First-principles data

compound; symmetry; system; functional; remark; isotropic component of the ¹⁷⁷Hf hyperfine tensor [MHz]; ¹⁷⁷Hf anisotropic hyperfine parameter b (A∥ = a + 2b) [MHz]
monoclinic HfO2; P21/c; Ti on Hf's site, charge -1, spin 1/2, about C1 symmetry, nucleus: Hf with 7 O at 2.04 to 2.29 Å, 3.22 Å from the atom with the most spin; r2SCAN on HSE06 geometries; "hardly checked against measurements for such a metal; the isotropic part lacks core polarization"; 3.41; 0.15